Computed values

crystal; system; functional; remark; activation energy offset from iridium self-diffusion by vacancy hopping (migration energy difference minus vacancy binding energy) [eV]
W on Ir's site in amorphous Ir45Ta55; mean over sites; RPBE on r2SCAN geometries; "the same calculation in r2SCAN missed its lab check; a learned potential made the glass; only 2 sites gave a value; sites were chosen for an easy hop of the host's atom"; 0.10
Mo_Ir in a-Ir45Ta55; average over sites; r2SCAN; "this method missed its lab check; a learned potential made the glass; some hops end in hardly any well; only 2 sites gave a value; sites were chosen for an easy hop of the host's atom"; -0.19